Calculated properties

zero-bias MIM junction of FE Hf0.5Zr0.5O2(001) (Pca2_1) with Mo(110) on both sides, 8 cation planes thick, ordered alloy, bcc Mo strained to fit the film, abrupt single-domain model, polarization counted from cubic fluorite, polarized from bottom to top, with one added H atom in the bottom electrode, one per 79 Å², neutral cell, planes counted from the interface that the polarization points away from by r²SCAN+rVV10 (remark: not checked against measurements) → defect-induced band shift relative to the Fermi level in cation plane 7 0.01 eV, defect-induced band shift relative to the Fermi level in cation plane 8 0.00 eV